Calculated properties

amorphous InGaZnO4, Ga atom (bonded to 5 O; 3.93 Å from the defect) at an O vacancy holding one H (charge +1; as H on metal; the missing O was bonded to 2 In and 2 Zn; nearest metals In at 2.0 Å, Zn at 2.2 Å, Zn at 2.2 Å, In at 2.6 Å and Zn at 3.2 Å) / HSE06 on r2SCAN geometries (remark: such values missed their lab check; a learned potential made the glass) / quadrupole coupling C_Q of ⁷¹Ga: 16.8 MHz